DFT results

Crystal	Symmetry	System	Method	Result
ScOs intermetallic	Pm-3m	-	r2SCAN meta-GGA	net magnetic moment μ 0.00 μ_B/atom
bismuth osmium oxide Bi3Os3O11	Pn-3	gap: HSE06, wavelength: 248, period: 100, width: 30, height: 150	Meep, on r²SCAN	wire-grid polarizer extinction ratio at 248 nm 29.1 dB; transmittance of the wire-grid polariser at a wavelength of 248 nm 45 %